Simulation summary

1. Bi1 Co1 S2 (space group C2/m): GGA-PBEsol density of states within about 0.4 eV of the Fermi level 0.309 states/eV per atom, shear modulus (Hill average) 26.42 GPa, Young's modulus (Hill average) 72.67 GPa, Poisson's ratio (Hill average) 0.375, longitudinal speed of sound in a polycrystal 4.297 km/s, transverse speed of sound in a polycrystal 1.920 km/s
2. Ca2Cu4Ga3Si (space group P-4m2): r2SCAN+SOC density of states within about 0.4 eV of the Fermi level 0.379 states/eV per atom
3. Ag1 Ga12 Y3 (space group P4/mmm), neutral yttrium-site vacancy (VY) (site 1 of 2), 32-atom cell: r2SCAN+SOC density of states within about 0.4 eV of the Fermi level 0.358 states/eV per atom
4. Mg2In3MnS8 (space group R-3m), Ga substituting for Mg, 1 in 4: HSE density of states within about 0.4 eV of the Fermi level 0.103 states/eV per atom, spin polarisation near the Fermi level 99.86 %, net spin moment of the cell 9 μB, largest spin moment on one atom 4.527 μB
5. Hf1 Si8 Ti2 V1 (space group P1), neutral vanadium-on-silicon antisite defect (next to 2 Hf, 2 Si and 4 Ti), 36-atom cell: r2SCAN+SOC density of states within about 0.4 eV of the Fermi level 0.381 states/eV per atom
6. La5In2As (space group I4/mcm): HSE density of states within about 0.4 eV of the Fermi level 0.725 states/eV per atom
7. Mo2 S4 V1 (space group P-1), chromium on the vanadium site (Cr_V), 1 in 4: HSE (remark: doubtful: the cells may differ in a second way, such as a distortion that only some of them made, so their differences needn't come from the stated change) density of states within about 0.4 eV of the Fermi level 0.011 states/eV per atom
8. ordered Sn₀.₅Ge₀.₁₂₅Si₀.₃₇₅ (space group R3m), neutral silicon-site vacancy (VSi) (next to 4 Si), 32-atom cell: r²SCAN (remark: doubtful: the average over energy may be far from the value at the Fermi level itself, and can even change the other way) density of states within about 0.4 eV of the Fermi level 0.204 states/eV per atom